Compound; Case; Method; Remark; Harmonic wavenumber [cm-1]
(2×1) reconstruction of clean Si(001); band of the scissor of BH2 bonded to two Ge (one mode per cell) at the reacting site after the step BH3(g) → BH2* + H* (at the two atoms of one dimer (bare Ge and bare Ge)), computational cell 2.4 nm² in area; DFT-PBEsol; the product may have lower forms; 1017
α-cristobalite SiO2(101) with 4.9 single silanols per nm²; band of the umbrella of CH3 bonded to Si (one mode per cell) at the reacting site after the step O-H* + SiMe2(NMe2)2 → O-SiMe(NMe2)2* + CH4, 1.6 nm² cell; rev-vdW-DF2; "such values missed their lab check in r2SCAN+rVV10; the product may have lower forms"; 1245